{"formula": "(011)-oriented gamma-tellurium dioxide surface", "sg": "P2₁2₁2₁", "case": "terminated by Te over 2 O", "xc": "r2SCAN", "outward relaxation of surface Te atoms relative to the slab center [Å]": -0.17}
{"formula": "L12 LaPd3", "sg": "Pm-3m", "case": "(110) surface, ending in half a plane of Pd over LaPd", "xc": "r2SCAN", "outward relaxation of surface Pd atoms relative to the slab center [Å]": -0.30}
{"formula": "silicon", "case": "complex formed by Sn on a lattice site and N on a lattice site (Sn_{Si}–N_{Si})", "xc": "r2SCAN", "binding energy Eb (N_{Si}⁺ + Sn_{Si}⁰ ⇌ (N_{Si}-Sn_{Si})⁺, energy cost of separating the pair) [eV]": 0.66, "binding energy Eb (N_{Si}⁰ + Sn_{Si}⁰ ⇌ (N_{Si}-Sn_{Si})⁰, energy cost of separating the pair) [eV]": 0.41, "binding energy Eb (N_{Si}⁻ + Sn_{Si}⁰ ⇌ (N_{Si}-Sn_{Si})⁻, energy cost of separating the pair) [eV]": 0.37}
{"formula": "RbLiMoO4", "sg": "Cc", "case": "interstitial H, in the growth that favours it most", "xc": "r2SCAN with HSE06 band edges", "defect formation energy ΔHD,q (q = +1, EF = EV) [eV]": -2.07, "defect formation energy ΔHD,q (q = 0, EF = EV) [eV]": 2.05, "defect formation energy ΔHD,q (q = -1, EF = EV) [eV]": 6.85}